Calculated properties

Task: estimate the PBEsol on HSE06 geometries result for the complex formed by an O monovacancy and substitutional W on the Hf site in monoclinic hafnium dioxide (No. 14) (charge -1, spin 3/2, on the O site with 3 Hf at a mean 2.08 Å, about C1 symmetry).
Answer: net spin on all the Hf atoms 0.35 electrons, net spin on all the O atoms 0.69 electrons and net spin on all the W atoms 1.96 electrons